Calculated properties

| formula | symmetry | system | method | average volume per atom [Å^3/atom] |
|---|---|---|---|---|
| La2N3 | P-3m1 | - | GGA-PBEsol | 16.6 |
| Sc2Ti2O7 | Fd-3m | pressure: 16 GPa | OFR2 | 9.9 |